DFT results

Within GGA-PBE, the ordered Zr<sub>0.5</sub>Ti<sub>0.5</sub>N(11-20) surface (No. 166) (film thickness 6.3 Å) is found to have an average nearest-neighbor distance of 2.044 angstrom, a slab thickness between the outermost nuclei of 4.596 angstrom and a minimum interatomic distance of 1.964 angstrom.